At the derived from diffusion Monte Carlo on cohesion (with LDA's fixed nodes) and from the RPA on formation and cohesion (on r2SCAN's orbitals) level, magnesium oxide shows a RPA underbinding in the cohesive energy of 0.16 eV per atom.